* H-terminated Si(110) (apart from the reaction site), band of the Si-H stretch of SiH bonded to three Si (4 modes per cell) beside the reacting site before the step GaCl3(g) → GaCl2* + Cl* (at two bonded surface atoms (bare Si and bare Si)), lateral cell size 1.3 nm²: rev-vdW-DF2 mean internuclear distance r of the bonds taking part in the stretch 1.508 Å
* low-cristobalite SiO2(101) (single-silanol coverage: 4.9 nm⁻²), band of the Si-O stretch of OH bonded to Si (mixed with the bend of OH bonded to Si; motion of the slab's own bonds; 5 modes per cell) at the reacting site before the step Zn-O-H* + HfCl4 → Zn-O-HfCl3* + HCl (earlier: ZnMe2 binds at O-H and loses Me as CH4, then H2O replaces the grafted group's Me with OH, releasing CH4), lateral cell size 1.6 nm²: r²SCAN+rVV10 mean internuclear distance r of the bonds taking part in the stretch 1.624 Å, bond-parallel Cartesian force constant k_∥ between the two bonded atoms 27.1 eV/Å², assigned motion's contribution to the vibrational band 63 %
* a-InGaZnO4 (6.9 OH/nm²), band of the Al-O stretch of O bonded to Al and two Zn (mixed with the skeletal bend at Zn bonded to four O; one mode per cell) at the reacting site before the step O-H* + O-AlCl2* → (O)2AlCl* + HCl (earlier: AlCl3 monomer binds at O-H and loses Cl as HCl), lateral cell size 1.2 nm²: r²SCAN+rVV10 (remark: one small patch, and a learned potential made the glass; other bonds also changed, which the equation doesn't show) mean internuclear distance r of the bonds taking part in the stretch 1.727 Å, bond-parallel Cartesian force constant k_∥ between the two bonded atoms 18.8 eV/Å², assigned motion's contribution to the vibrational band 51 %
* 4H-SiC(0001) surface with each topmost Si atom terminated by one H, band of the symmetric C-H stretch of CH3 bonded to N (6 modes per cell) at the reacting site after the step Si-H* + Hf(NMe2)4 → Si-Hf(NMe2)3* + HNMe2, lateral cell size 1.0 nm²: rev-vdW-DF2 (remark: the product may have lower forms) mean internuclear distance r of the bonds taking part in the stretch 1.109 Å
* pristine Mo(110), band of the symmetric Mo-Si stretch of SiH bonded to four Mo (one mode per cell) at the reacting site after the step SiH2Cl* → SiH2* + Cl* (earlier: SiH2Cl2 dissociates at its bond to Cl), lateral cell size 1.1 nm²: DFT (PBEsol) (remark: the product may have lower forms) mean internuclear distance r of the bonds taking part in the stretch 2.595 Å
* β-Si3N4(0001) with 6.0 OH and 6.0 NH per nm², band of the N-H stretch of hydrogen-bonded NH bonded to two Si (one mode per cell) at the reacting site after the step O-H* + HfCl4 → O-HfCl3* + HCl, 1.5 nm² cell: HSE06-D3(BJ) (remark: the product may have lower forms) mean internuclear distance r of the bonds taking part in the stretch 1.012 Å
* Ru(0001), with a quarter layer of O in hcp hollows (2×2), band of the symmetric C-H stretch of CH3 bonded to C (one mode per cell) at the reacting site after the step Pt(MeCp)Me3 → Pt(MeCp)Me2* + Me*, 1.0 nm² cell: rev-vdW-DF2 (remark: the product may have lower forms) mean internuclear distance r of the bonds taking part in the stretch 1.103 Å
* MgO(111) bearing 13.1 bridging OH per nm², band of the antisymmetric N-C stretch of CH3 bonded to N (3 modes per cell) at the reacting site after the step O-H* + Hf(NMe2)4 → O-Hf(NMe2)3* + HNMe2, lateral cell size 0.9 nm²: DFT (PBEsol) (remark: the product may have lower forms) mean internuclear distance r of the bonds taking part in the stretch 1.443 Å
* pristine Al(111), band of the symmetric N-C stretch of CH3 bonded to N (one mode per cell) at the reacting site before the step SiMe3* → SiMe2* + Me* (earlier: SiMe3(NMe2) dissociates at its bond to NMe2), lateral cell size 1.1 nm²: rev-vdW-DF2 mean internuclear distance r of the bonds taking part in the stretch 1.478 Å
* Ir(111), with a quarter layer of O in fcc hollows (2×2), band of the antisymmetric C-H stretch of CH2 bonded to C and Ir (one mode per cell) at the reacting site after the step Pt(MeCp)Me3 → C9H15Pt* + H* (Pt(MeCp)Me3 dissociates at a C-H bond of the ring's methyl), 1.0 nm² cell: r²SCAN+rVV10 (remark: the product may have lower forms) mean internuclear distance r of the bonds taking part in the stretch 1.092 Å, bond-parallel Cartesian force constant k_∥ between the two bonded atoms 30.3 eV/Å²
* bare Ge(100), with buckled dimers (p(2×2)), band of the Ge-Cl stretch of Cl bonded to Ge (2 modes per cell) at the reacting site after the step MoO2Cl* → MoO2* + Cl* (earlier: MoO2Cl2 dissociates at its bond to Cl), 1.3 nm² cell: rev-vdW-DF2 (remark: the product may have lower forms) mean internuclear distance r of the bonds taking part in the stretch 2.206 Å
* θ_O = 0.5 ML on W(110), threefold hollow sites, (2×1), band of the symmetric W-N stretch of N bonded to two C and two W (mixed with the torsion of CH3 bonded to N; one mode per cell) at the reacting site after the step SiMe3(NMe2) → SiMe3* + NMe2*, lateral cell size 1.1 nm²: rev-vdW-DF2 (remark: the product may have lower forms) mean internuclear distance r of the bonds taking part in the stretch 2.224 Å
* H2S-covered zinc-blende ZnS(110) (one molecule per topmost Zn, degree of dissociation into SH and H equal to 1/3), band of the S-H stretch of SH bonded to Zn (one mode per cell) at the reacting site before the step S-H* + HfCl4 → S-HfCl3* + HCl, lateral cell size 1.2 nm²: DFT (PBEsol) mean internuclear distance r of the bonds taking part in the stretch 1.358 Å
* hydroxylated (-111)-oriented monoclinic HfO2 surface with 2.3 × 10¹⁴ terminal and 2.3 × 10¹⁴ bridging OH per cm², band of the O-H stretch of hydrogen-bonded OH bonded to two Hf (one mode per cell) at the reacting site after the step OH* + MeSO3H → O3SMe* + H2O, lateral cell size 1.3 nm²: DFT (PBEsol) (remark: the product may have lower forms) mean internuclear distance r of the bonds taking part in the stretch 0.982 Å
* fluorinated wurtzite ZnO(0001), with 5.6 bridging F per nm², band of the symmetric Zn-F stretch of F bonded to three Zn (6 modes per cell), lateral cell size 1.1 nm²: r²SCAN+rVV10 (remark: the slab has an unscreened polarization field) mean internuclear distance r of the bonds taking part in the stretch 2.105 Å, bond-parallel Cartesian force constant k_∥ between the two bonded atoms 2.3 eV/Å²
* clean GaN(10-10) slab, band of the antisymmetric Ga-N stretch of N bonded to three Ga and Hf (mixed with the symmetric Hf-N stretch of N bonded to three Ga and Hf; the highest in wavenumber of 3 such; one mode per cell) at the reacting site after the step HfCl4 → HfCl3* + Cl*, lateral cell size 1.0 nm²: rev-vdW-DF2 (remark: the product may have lower forms) mean internuclear distance r of the bonds taking part in the stretch 2.001 Å